Formula	Case	Functional	Remark	Result
hydroxyl-terminated bixbyite Y2O3(111) with 3.1 bridging OH groups per square nanometer	Cl atom (in Cl3Ti; bonded to Ti) of the adsorbed product of the step O-H* + TiCl4 → O-TiCl3* + HCl, 0.52 nm⁻² coverage	r2SCAN+rVV10	the product may have lower forms	d_Cl-Ti 2.29 angstrom; z − z(top heavy atom of the adsorbate-free surface) 2.7 angstrom
amorphous mixed oxide of indium, gallium and zinc in the atomic proportions 2:3:1	In atom (with a share of the trapped electrons; neighbours O at 2.10, 2.13 and 2.16 Å; nearest metal Ga at 2.65 Å; 1.34 Å from the defect) at an O vacancy (charge 0; the missing O was bonded to 1 In and 2 Ga; nearest metals In at 1.3 Å, Ga at 1.8 Å, Ga at 2.4 Å, In at 3.3 Å and Zn at 3.5 Å)	LAK ΔSCF on r2SCAN geometries	not checked against measurements; a learned potential made the glass	In 3d core-level binding energy shift relative to the In average in the defect-free film -0.05 eV
the fifth transition state in the aqueous cleavage of the Ge-O bond of GeF3-OSi(OH)3 (a cluster model of a silicate of Ge) by HCl	3 further explicit waters, etchant at 1 mol/L, its parts already together, associative path; at this point: Ge-O breaks	B3LYP-D4/C-PCM	-	Ge–O distance to the leaving group 2.963 angstrom; imaginary-mode frequency ν_i (magnitude) 36 1/cm
gaseous SiMe3(iBu)	name: isobutyltrimethylsilane	binary-encounter-Bethe (BEB) theory on G0W0 levels//ωB97X-D3(BJ)	not checked against measurements	electron-impact ionisation rate coefficient for Maxwellian electrons at kT = 2 eV 4.6e-16 m³/s; electron-impact ionisation rate coefficient for Maxwellian electrons at kT = 3 eV 4.4e-15 m³/s; electron-impact ionisation rate coefficient for Maxwellian electrons at kT = 5 eV 3.2e-14 m³/s; electron-impact ionisation rate coefficient for Maxwellian electrons at kT = 10 eV 1.7e-13 m³/s